Computed values

| Crystal | Symmetry | Theory | Remark | Result |
|---|---|---|---|---|
| ordered Hf0.5Zr0.5IrCoIn | P-4m2, no. 115 | DFT (PBEsol) | without LO-TO splitting | highest optical phonon frequency at Γ 224 cm-1 |
| Mg2CuHg3O6 | C2/m, no. 12 | hybrid DFT (HSE06) | - | net spin moment 0.08 μB/atom |